First-principles data

Calculations on a (110)-oriented Y2CoZn surface in Fm-3m (7.2 Å film) with DFT (LDA) (remark: doubtful: it includes the strain energy of another functional's geometry) yield a γ_surf of 1.32 J/m².

With SevenNet-0 (machine-learned potential), we obtain for the (10-10) surface of PdNi5 in P-62m (15.1 Å film) a γ_surf of 2.04 J/m².